compound  space group  method  calculated band gap [eV]
SrNiCl₆  No. 148  DFT-HSE06  1.9